the reaction dmbd* + O* → CH3C(CH2)C(CH2)CH2* + OH* on Ru(10-15), dmbd: 2,3-dimethylbutadiene by RPBE//rev-vdW-DF2 -> activation barrier with respect to the separately adsorbed reactants 2.16 eV
Mo(C2H5)Br3* + H* → MoBr3* + C2H6* on Mo(110) by rev-vdW-DF2 (remark: this method missed its lab check; a reactant or product has no intact minimum; further bonds break past the saddle) -> activation barrier with respect to the separately adsorbed reactants 1.00 eV